Calculated properties

Task: estimate the DFT (r2SCAN) result for Br3 Ca1 Hg1 (R3c).
Answer: density of states within about 0.2 eV of the Fermi energy 0.523 states/eV per atom

Q: What does DFT-PBE give for TlNaCl2 (R-3m)?
A: The V/N is 28.6 Å^3/atom.

Q: What does DFT-PBE give for Te (C2/m) (remark: doubtful: the k-mesh, or the interpolation on it, may be too coarse)?
A: The density of states within about 0.2 eV of the Fermi energy is 0.404 states/eV per atom and the average Fermi velocity is 8.391 10⁵ m/s.

Task: estimate the DFT (r2SCAN) result for Ba1 Ca1 Hf2 O6 (Pm).
Answer: calculated lowest direct band-gap energy E_dir 4.396 eV

Task: estimate the PET-OMat-S (machine-learned potential) result for Co1 Fe6 Pt1 (P4/mmm).
Answer: stiffness matrix element C44 108.5 GPa

Task: estimate the DFT (LDA) result for In1 Tl1 (R3̄m).
Answer: density of states within about 0.4 eV of the Fermi energy 0.484 states/eV per atom

Q: What does PBE+D3(BJ) give for 1T-HfSe₂ (P3̄m1) (+1% biaxial strain parallel to (0001), zero out-of-plane strain)?
A: The lowest optical phonon frequency at Γ (imaginary shown as negative) is 98.81 cm-1.

Q: What does DFT-PBE give for Mo1 O9 W2 (Cmmm) ((001) plane strained biaxially by +1.2%) (remark: doubtful: the gap is so narrow that the bands may be inverted)?
A: The electron band mass is 0.24 m0.

Task: estimate the DFT-PBE result for Co2Ag2AlAs (P3m1) (+1.5% uniaxial strain along [0001]).
Answer: avg. transverse strain εT -0.385 %

Task: estimate the HSE06@PBE result for Cl1 K1 Se3 (R3m).
Answer: calculated band-gap energy 1.67 eV

Q: What does HSE06@PBE give for HfZrSnS6 (P3m1) (+1% biaxial strain in the (0001) plane)?
A: The calculated lowest direct band-gap energy E_dir is 2.616 eV.

Q: What does DFT-PBE give for cubic Cs3Sb (Fm-3m) (-1.2% uniaxial strain along [110]) (remark: doubtful)?
A: The hole eff. mass (directional harmonic avg.) is 0.660 m0.

Q: What does DFT-PBE give for ordered PtGe₀.₅Si₀.₅ (Pmc2₁) (sheared by +0.75% between the [100] and [001] axes)?
A: The density of states within about 0.2 eV of the Fermi energy is 0.247 states/eV per atom, the E(ε) − E(0) is 0.134 meV/atom and the shear stress component is 0.372 GPa.

Q: What does PET-OMat-S (machine-learned potential) give for Si2 Ta1 Zr1 (P4/mmm)?
A: The bulk modulus is 135 GPa.

Task: estimate the HSEsol result for a sheet of Bi2Te3.
Answer: calculated lowest direct band-gap energy E_dir 1.674 eV

Task: estimate the rev-vdW-DF2 result for CuGeO2 (P4/nmm).
Answer: ρ_calc 5.202 g cm⁻³, mean distance to the closest neighbouring atom 1.968 Å, a-axis lattice constant 3.742 Å, c 7.669 Å and ⟨dNN⟩ (Cu site, 4-fold coordination) 1.914 Å

Task: estimate the DFT (r2SCAN) result for Ge1 N2 Zr1 (P4/mmm).
Answer: enthalpy of formation -0.56 eV/atom

Task: estimate the GFN1-xTB (tight binding) result for B7 In1 N8 (Cmm2) (under an applied pressure of 8 GPa).
Answer: electron band mass 1.00 m0

Task: estimate the DFT-PBEsol result for a 2D slab of Se1 Sn1.
Answer: electron affinity χ 3.49 eV

Q: What does r2SCAN+rVV10 give for Br1 I5 Pb3 (P3m1)?
A: The enthalpy of formation is -1.04 eV/atom.

Q: What does DFT (r2SCAN) give for InGaSeTe (R3m) (remark: doubtful: it includes the strain energy of another functional's geometry)?
A: The enthalpy of formation is -0.54 eV/atom.

Task: estimate the DFT-PBE result for a 2D slab of ordered In₀.₇₅Ga₀.₂₅S.
Answer: calculated band-gap energy 1.99 eV

Task: estimate the AM05 result for Ba1 La1 O6 Ru1 Sr1 (R3) ((0001) plane strained biaxially by -1.5%).
Answer: highest spin moment of any atom 1.874 Bohr magnetons

Q: What does PET-OMAD-S (machine-learned potential) give for InGa4YN6 (Cm)?
A: The bulk modulus is 152 GPa.

Q: What does DFT-PBEsol give for Ge1 O4 Zr1 (I4₁/a) (under uniaxial strain of +2.25% in the [001] direction, other dimensions fixed)?
A: The electron band mass is 0.82 m0.

Task: estimate the DFT-PBE result for Ga3Sb2PAs4 (R3m).
Answer: density of states within about 0.2 eV of the Fermi energy 0.237 states/eV per atom

Q: What does rev-vdW-DF2 give for MoReSe4 (P-6m2)?
A: The density of states within about 0.2 eV of the Fermi energy is 0.616 states/eV per atom.

Task: estimate the PBE+U result for cubic NiO ((001) plane strained biaxially by +2.4%) (remark: not the ground state; doubtful).
Answer: net magnetization 1.00 Bohr magnetons per atom

Task: estimate the DFT-PBEsol result for B1 Ga1 P2 (P4̄m2) ((001) plane strained biaxially by -2%).
Answer: E(ε) − E(0) 8.893 meV/atom and average of the two in-plane principal stresses (tension taken as positive) -4.690 GPa

Q: What does DFT (r2SCAN) give for sulvanite Cu3NbS4 (P-43m)?
A: The electron band mass is 1.19 m0.

Task: estimate the DFT-PBEsol result for CaBaHfZrO6 (Pm) (+2% uniaxial strain along [100]).
Answer: E(ε) − E(0) 2.794 meV/atom and applied uniaxial stress (σ > 0 for tension) 3.374 GPa

Q: What does DFT-PBEsol give for a 2D slab of Ga2 In2 S1 Se3?
A: The calculated band-gap energy is 1.74 eV.